DFT results

HSE06 ΔSCF on r2SCAN+rVV10 geometries run on amorphous SiO2 surface at a coverage of 4.1 F atoms per nm², surface O atom (bonded to 2 Si, and to Hf of the adsorbate; 0.5 Å below the adsorbate-free surface's top heavy atom) beside intact adsorbed Hf(NEtMe)4, surface coverage 0.69 nm⁻² (remark: its lab check passed, but had no case like this; one small patch, and a learned potential made the glass; the surface is metastable, as it has a lower form) finished: core-level O 1s binding energy (from the vacuum level of the adsorbate-free surface, calibrated to one measured line) = 538.10 eV, core-level O 1s binding-energy shift (relative to the substrate's own line) = -0.70 eV
HSE06 ΔSCF on r2SCAN+rVV10 geometries run on clean monoclinic HfO2(001) surface, surface O atom (bonded to 4 Hf; 2.7 Å below the adsorbate-free surface's top heavy atom) beside reacted XeF2 (split into Xe (on Hf) and 2 × F (on Hf)), surface coverage 0.95 nm⁻² (remark: its lab check passed, but had no case like this; the surface is metastable, as it has a lower form; other products may be lower) finished: core-level O 1s binding energy (from the vacuum level of the adsorbate-free surface, calibrated to one measured line) = 536.12 eV, core-level O 1s binding-energy shift (relative to the substrate's own line) = 0.08 eV
HSE06 ΔSCF on r2SCAN+rVV10 geometries run on ZrO2(-111) (monoclinic, hydroxylated, bridging OH at 4.5 nm⁻²), surface O atom (bonded to H and Zr, and to Zr of the adsorbate; 0.2 Å above the adsorbate-free surface's top heavy atom) beside the adsorbed product of the step (O)2Zr(NEtMe)2* + H2O → (O)2Zr(NEtMe)(OH)* + HNEtMe (earlier: Zr(NEtMe)4 binds at O-H and loses NEtMe as HNEtMe, then the grafted group loses NEtMe as HNEtMe to another O-H), surface coverage 0.75 nm⁻² (remark: its lab check passed, but had no case like this; the product may have lower forms) finished: core-level O 1s binding energy (from the vacuum level of the adsorbate-free surface, calibrated to one measured line) = 536.11 eV, core-level O 1s binding-energy shift (relative to the substrate's own line) = 1.47 eV
PBEsol ΔSCF on r2SCAN+rVV10 geometries run on hydroxylated bixbyite In2O3(111), with 3.4 bridging OH per nm², surface O atom (bonded to 3 In, and to Hf of the adsorbate; 0.7 Å below the adsorbate-free surface's top heavy atom; one of 2 alike) beside reacted HfCl4 (split into Cl3Hf (on In and O) and Cl (on In)), coverage 0.56 per nm² (remark: its lab check passed, but had no case like this; other products may be lower) finished: core-level O 1s binding energy (from the vacuum level of the adsorbate-free surface, calibrated to one measured line) = 534.42 eV, core-level O 1s binding-energy shift (relative to the substrate's own line) = 0.36 eV
RPBE ΔSCF on r2SCAN+rVV10 geometries run on adsorbate-free cubic-phase TaN(100) with structural distortion, O atom (bonded to N, and to Ta of the surface) of intact adsorbed NO, surface coverage 0.65 nm⁻² (remark: its lab check passed, but had no case like this; the thin slab distorts; the surface is metastable, as it has a lower form; the slab is probably too thin, so it may be 0.4 eV off; a bond of the surface opens) finished: core-level O 1s binding energy (from the Fermi level, calibrated to one measured line) = 531.86 eV
PBEsol ΔSCF on r2SCAN+rVV10 geometries run on a-Al2O3 (7.2 OH/nm²), surface O atom (bonded to 2 Al; 4.9 Å below the adsorbate-free surface's top heavy atom) beside reacted ZrCp(NMe2)3 (turned into C11H24N3Zr (with H from the slab, on O)), surface coverage 0.45 nm⁻² (remark: its lab check passed, but had no case like this; one small patch, and a learned potential made the glass; the surface is metastable, as it has a lower form; other products may be lower) finished: core-level O 1s binding energy (from the vacuum level of the adsorbate-free surface, calibrated to one measured line) = 534.66 eV, core-level O 1s binding-energy shift (relative to the substrate's own line) = -1.38 eV
HSE06 ΔSCF on r2SCAN+rVV10 geometries run on clean (0001) surface of hexagonal La2O3, O atom (bonded to C, and to 2 La of the surface) of intact adsorbed HCOOH, surface coverage 0.83 nm⁻² (remark: its lab check passed, but had no case like this; at best metastable, as a reacted form is lower; a bond of the surface opens; a little less sure, as it converged slowly) finished: core-level O 1s binding energy (from the vacuum level of the adsorbate-free surface, calibrated to one measured line) = 535.14 eV
r2SCAN ΔSCF on r2SCAN+rVV10 geometries run on hydroxyl-covered wurtzite-type ZnO(0001) bearing 5.6 bridge-bonded OH groups per square nanometer, surface O atom (bonded to H and Zn, and to Zn of the adsorbate; donating an H bond to O; 0.6 Å above the adsorbate-free surface's top heavy atom) beside intact adsorbed ZnEt2, surface coverage 0.92 nm⁻² (remark: its lab check passed, but had no case like this; the slab has an unscreened polarization field; the slab's own field lowers the top's lines by roughly 0.2 eV against the substrate's; at best metastable, as a reacted form is lower; a bond of the surface opens) finished: core-level O 1s binding energy (from the vacuum level of the adsorbate-free surface, calibrated to one measured line) = 533.86 eV, core-level O 1s binding-energy shift (relative to the substrate's own line) = 0.58 eV, initial-state part of the O 1s shift (relative to the substrate's own line) = -0.30 eV
r2SCAN ΔSCF on r2SCAN+rVV10 geometries run on adsorbate-free β-Ga2O3(010), surface O atom (bonded to 4 Ga; 1.6 Å below the adsorbate-free surface's top heavy atom) beside reacted AsH3 (split into AsH2 (on Ga) and H (on O)), surface coverage 0.73 nm⁻² (remark: its lab check passed, but had no case like this; the surface is metastable, as it has a lower form; other products may be lower) finished: core-level O 1s binding energy (from the vacuum level of the adsorbate-free surface, calibrated to one measured line) = 536.82 eV, core-level O 1s binding-energy shift (relative to the substrate's own line) = 0.48 eV, initial-state part of the O 1s shift (relative to the substrate's own line) = 0.75 eV, final-state (screening) part of the O 1s shift (relative to the substrate's own line) = -0.27 eV